Simulation summary

According to LDA, NbIrZn (Cmcm, orthorhombic) has a V/N of 15.2 A^3/atom.